First-principles data

When a neutral Zr vacancy in Hf3ZrN2 (space group C2/m) (36-atom cell) is calculated with HSE06, the DOS within ~0.4 eV of E_F is 0.470 states/eV per atom.

We ran r2SCAN on a neutral Tl-site vacancy (V_Tl) in Cs4TlBi3 (space group Pmm2, no. 25) (32 atoms/cell) and found that its DOS within ~0.4 eV of E_F is 0.448 states/eV per atom.

When MoIr6Rh (space group P-6m2, no. 187) is calculated with r²SCAN+SOC, the DOS within ~0.4 eV of E_F is 0.959 states/eV per atom.

When Cd on the Pd site (Cd_Pd) (site 1 of 6) in Co4Pd3 (space group P3m1, no. 156) (doped with 16.7% cadmium) is calculated with HSE06, the DOS within ~0.4 eV of E_F is 0.408 states/eV per atom, the DOS spin polarization near E_F is -41.21 %, the net magnetic moment of the simulation cell (spin only) is 17.92 μB and the largest on-site spin moment is 2.349 μB.

When a 2D sheet of TiMoReS6 is calculated with r²SCAN+SOC, the DOS within ~0.4 eV of E_F is 0.174 states/eV per atom.

We ran PBEsol on Mg4In2N (space group I4_1/amd, no. 141) and found that its DOS within ~0.4 eV of E_F is 0.177 states/eV per atom.

When Y2LuSc3Pd6 (space group Immm, no. 71) is calculated with vdW-DF2, the DOS within ~0.4 eV of E_F is 0.796 states/eV per atom.

When a neutral W-on-Se antisite (site 3 of 6) in a sheet of PdZrWSe6 (27-atom cell) is calculated with HSE06, the DOS within ~0.4 eV of E_F is 0.164 states/eV per atom.

When a neutral Al-site vacancy (V_Al) (next to 10 Al and 1 Mn) in MnCoAl12 (space group Amm2, no. 38) (42 atoms/cell) is calculated with r2SCAN, the DOS within ~0.4 eV of E_F is 0.302 states/eV per atom.

When a neutral N interstitial defect (N_i) in CaAg2Ga2 (space group P4/nmm, no. 129) (30 atoms/cell) is calculated with PBEsol, the DOS within ~0.4 eV of E_F is 0.396 states/eV per atom.

When a neutral Te vacancy (site 3 of 5) in Ti3Te5 (space group P-1) (32-atom cell) is calculated with LDA, the DOS within ~0.4 eV of E_F is 0.849 states/eV per atom.

When Sc4SeS3 (space group Cmmm, no. 65) is calculated with HISS, the DOS within ~0.4 eV of E_F is 0.373 states/eV per atom.

We ran LAK on Nb2CN (space group Imm2, no. 44) and found that its DOS within ~0.4 eV of E_F is 0.491 states/eV per atom.

We ran PBEsol on a neutral Pt-site vacancy (V_Pt) (site 1 of 3) in Ba2Pt5Ga4 (space group Fmmm, no. 69) (33 atoms/cell) and found that its DOS within ~0.4 eV of E_F is 0.402 states/eV per atom.

When MoCr2 (space group P63/mmc) is calculated with PBEsol, the DOS within ~0.4 eV of E_F is 1.331 states/eV per atom.

We ran r2SCAN on Pd3CuSe6 (space group R3) and found that its DOS within ~0.4 eV of E_F is 0.418 states/eV per atom.

When neutral antisite Pd on the Ta sublattice (Pd_Ta) in TaPd5Al (space group P4/mmm, no. 123) (28 atoms/cell) is calculated with PBEsol, the DOS within ~0.4 eV of E_F is 0.339 states/eV per atom.

We ran HISS on P on the Te site (P_Te) in CuCo2Te4 (space group I4_1/amd, no. 141) (site fraction 1/16) and found that its DOS within ~0.4 eV of E_F is 0.238 states/eV per atom.

When Hf5TiC6 (space group P-3m1, no. 164) is calculated with PBEsol, the DOS within ~0.4 eV of E_F is 0.153 states/eV per atom.

We ran r2SCAN on Co on the Pd site (Co_Pd) (next to 2 Al, 7 Pd and 4 Sc) in Sc2Pd5Al (space group Pbam, no. 55) (site fraction 1/20) and found that its DOS within ~0.4 eV of E_F is 0.481 states/eV per atom.

We ran HSEsol on Y2CrFe (space group R3m, no. 160) and found that its DOS within ~0.4 eV of E_F is 0.752 states/eV per atom.

When Zr3AlC2 MAX phase (space group P6_3/mmc, no. 194) is calculated with r²SCAN+D3(BJ)-ATM, the DOS within ~0.4 eV of E_F is 0.265 states/eV per atom.

We ran HSE06+D3(BJ) on As on the Se site (As_Se) in TaMoS3Se (space group R3m, no. 160) (site fraction 1/4) and found that its DOS within ~0.4 eV of E_F is 0.424 states/eV per atom.

When Bi substituting for Ca in CaCuO2 (space group P4/mmm) (1 in 8) is calculated with r2SCAN, the DOS within ~0.4 eV of E_F is 0.162 states/eV per atom.

When Bi on the Sb site (Bi_Sb) (9-fold site) in BaPd6Sb4 (space group P-6m2, no. 187) (site fraction 1/12) is calculated with OFR2, the DOS within ~0.4 eV of E_F is 0.500 states/eV per atom.

We ran PBEsol on LaIr2Ge2 (space group P4/nmm, no. 129) and found that its DOS within ~0.4 eV of E_F is 0.540 states/eV per atom.

We ran SCAN on neutral antisite Mg on the Ni sublattice (Mg_Ni) in Mg5Ni (space group P-62m, no. 189) (36 atoms/cell) and found that its DOS within ~0.4 eV of E_F is 0.387 states/eV per atom.

When Nb4SbSe8 (space group F-43m, no. 216) is calculated with vdW-DF2, the DOS within ~0.4 eV of E_F is 0.672 states/eV per atom.

We ran r²SCAN+SOC on a neutral Nb-site vacancy (V_Nb) in NbW (space group P4/nmm, no. 129) (32 atoms/cell) and found that its DOS within ~0.4 eV of E_F is 0.711 states/eV per atom.

When Mo substituting for Hf in HfZr3N2 (space group Cmmm) (1 in 4) is calculated with GAM, the DOS within ~0.4 eV of E_F is 0.461 states/eV per atom.

We ran PBEsol on Sn on the As site (Sn_As) in Nb3AsTe3 (space group P6_3/m, no. 176) (site fraction 1/6) and found that its DOS within ~0.4 eV of E_F is 0.435 states/eV per atom.

When Pd3InSn2 (space group Cmcm) is calculated with HISS, the DOS within ~0.4 eV of E_F is 0.375 states/eV per atom.